Computed values

formula	case	method	remark	result
gaseous bis(acetylacetonato)platinum (Pt(acac)2)	C atom (bonded to H and 2 C; one of 2 alike), isolated molecule	r2SCAN+rVV10	-	bond length d(C-H) 1.08 Å; d(C–C) 1.40 Å
CoSi2(111) without adsorbates, its outer trilayer consisting of one Co plane between two Si planes	C atom (bonded to H, 2 C and Hf; one of 5 alike) of intact adsorbed HfCp(NMe2)3, θ = 0.91 nm⁻²	r2SCAN+rVV10	-	bond length d(C-H) 1.08 Å; minimum C–C bond length 1.40 Å; d_max(C–C) 1.42 Å; bond length d(C-Hf) 2.64 Å; height along the surface normal, measured from the adsorbate-free slab's topmost heavy atom 4.6 Å
bare TiN(100)	C atom (bonded to H and 2 C) of intact adsorbed acetylacetone (enol), coverage 0.86 per nm²	r2SCAN+rVV10	-	bond length d(C-H) 1.09 Å; minimum C–C bond length 1.37 Å; d_max(C–C) 1.48 Å; height along the surface normal, measured from the adsorbate-free slab's topmost heavy atom 2.5 Å
RuAl(110) (clean surface)	C atom (in C2H5Ga; bonded to 3 H and C) of reacted GaEt3 (split into C2H5Ga (on Al and Ru) and 2 × C2H5 (on Ru)), θ = 1.00 nm⁻²	r2SCAN+rVV10	other products may be lower	bond length d(C-H) 1.09 Å; d(C–C) 1.53 Å; height along the surface normal, measured from the adsorbate-free slab's topmost heavy atom 4.4 Å
bare Si(100), with buckled dimers (p(2×2))	C atom (bonded to 3 H and C; one of 2 alike) of intact adsorbed SiH3(NEt2), coverage 0.85 per nm²	r2SCAN+rVV10	at best metastable, as a reacted form is lower	bond length d(C-H) 1.09 Å; d(C–C) 1.51 Å; height along the surface normal, measured from the adsorbate-free slab's topmost heavy atom 2.7 Å
uncovered (111) face of rhodium	C atom (in C5H5; bonded to H and 2 C, and to Rh of the surface; one of 5 alike) of reacted MgCp2 (split into C5H5Mg (on Rh) and C5H5 (on Rh)), θ = 1.01 nm⁻²	r2SCAN+rVV10	other products may be lower	bond length d(C-H) 1.08 Å; minimum C–C bond length 1.43 Å; d_max(C–C) 1.47 Å; C–Rh bond length to the surface 2.17 Å; height along the surface normal, measured from the adsorbate-free slab's topmost heavy atom 2.2 Å
uncovered (111) face of aluminum	C atom (in CH3; bonded to 3 H, and to Al of the surface) of reacted GaMe3 (split into C2H6Ga (on Al) and CH3 (on Al)), θ = 0.91 nm⁻²	r2SCAN+rVV10	other products may be lower	bond length d(C-H) 1.09 Å; C–Al bond length to the surface 2.00 Å; height along the surface normal, measured from the adsorbate-free slab's topmost heavy atom 2.7 Å
dried amorphous SiO2, with strained, exposed Si and 1.4 free OH per nm²	C atom (in C2H4; bonded to 2 H and C, and to Si of the surface) of reacted C2H4 (inserted into a surface Si-O bond), coverage 0.69 per nm²	r2SCAN+rVV10	one small patch, and a learned potential made the glass; the surface is metastable, as it has a lower form; other products may be lower	bond length d(C-H) 1.09 Å; d(C–C) 1.52 Å; C–Si bond length to the surface 1.85 Å; height along the surface normal, measured from the adsorbate-free slab's topmost heavy atom 0.0 Å
uncovered (110) face of molybdenum	C atom (in C2H6N; bonded to 3 H and N; one of 2 alike) of the adsorbed product of the step SiMe3* → SiMe2* + Me* (earlier: SiMe3(NMe2) dissociates at its bond to NMe2), θ = 0.89 nm⁻²	r2SCAN+rVV10	the product may have lower forms	bond length d(C-H) 1.10 Å; bond length d(C-N) 1.47 Å; height along the surface normal, measured from the adsorbate-free slab's topmost heavy atom 2.7 Å
gaseous isobutene	C atom (bonded to 3 H and C; one of 2 alike), molecule in isolation	r2SCAN+rVV10	-	bond length d(C-H) 1.09 Å; d(C–C) 1.50 Å
monoclinic HfO2(-111) fluorinated to 18.3 F atoms/nm²	C atom (in CH3Al; bonded to 3 H and Al) of reacted AlMe3 (split into CH3Al (on F) and C2H6 (with no bond to the surface)), θ = 0.76 nm⁻²	r2SCAN+rVV10	the surface is metastable, as it has a lower form; other products may be lower	bond length d(C-H) 1.09 Å; bond length d(C-Al) 1.91 Å; height along the surface normal, measured from the adsorbate-free slab's topmost heavy atom 2.5 Å
gaseous bis(trimethylsilyl)selenium (Se(SiMe3)2)	C atom (bonded to 3 H and Si; one of 6 alike), isolated molecule	r2SCAN+rVV10	-	bond length d(C-H) 1.09 Å; bond length d(C-Si) 1.87 Å